DFT results

- LiAgCl2 (#166): DFT-PBEsol lowest zone-centre optic mode frequency (negative when imaginary) 81.34 cm^-1
- ordered GeS0.25Se1.75 (#5): PET-OMat-S+D3(BJ) (machine-learned potential) (remark: doubtful: it relaxed to a cell whose proportions differ from the given one's by over 8%) lowest zone-centre optic mode frequency (negative when imaginary) 39.85 cm^-1
- PtAu (#123), (110) in-plane biaxial strain of +1%: DFT-PBEsol lowest zone-centre optic mode frequency (negative when imaginary) 97.53 cm^-1
- SnCd3Se2Te2 (C2/m): PET-OMAD-S (machine-learned potential) lowest zone-centre optic mode frequency (negative when imaginary) 38.21 cm^-1
- TiSi2O6 (#5), (001) in-plane biaxial strain of -0.75%: rigid-ion Morse (force field) lowest zone-centre optic mode frequency (negative when imaginary) 124.8 cm^-1
- TaRuAgCo (#47): PET-OMat-S (machine-learned potential) lowest zone-centre optic mode frequency (negative when imaginary) 90.33 cm^-1
- TaTe2 (#166), -1.5% strain applied along the [11-20] axis: DFT (LDA) lowest zone-centre optic mode frequency (negative when imaginary) 111.6 cm^-1
- CoAl2Ni (#8): SevenNet-l3i5 (machine-learned potential) lowest zone-centre optic mode frequency (negative when imaginary) 158.2 cm^-1